First-principles data

Crystal & Symmetry & Case & Functional & Result & experimental value \\
\hline
In4TeSeS2 & P3m1 & - & PBE+D3(BJ) & elastic stiffness constant C44 11.33 GPa; Poisson's ratio (Hill) 0.269 & - \\
Ni₂LiP₂O₈ & P2₁/c & - & PBE+U & magnetic moment per atom 0.23 μB/atom & - \\
TiScC₂ & R3̄m & uniaxially strained by -1% along [0001] & GGA-PBEsol & mean ε_trans 0.306 % & - \\
Sc2Pb & P63/mmc & - & GGA-PBE & calculated band gap 0.00 eV & - \\
rock-salt PbTe & Fm3̄m & - & GGA-PBEsol & calculated smallest direct gap 0.611 eV & smallest direct gap 0.32 eV (rocksalt, 300 K, direct) \\
MoNbCN & P3m1 & - & GGA-PBE & mean atomic volume 10.8 Å3/atom & - \\
PbGeCS & P3m1 & - & PBE+D3 & lowest ω_opt(Γ) (< 0 if imaginary) 31.08 cm⁻¹ & - \\
Ge₂SiN₄ & P2₁/m & (001)-plane biaxial strain: +2.4%, cell clamped out of plane & HSE06@PBE & calculated smallest direct gap 4.186 eV & - \\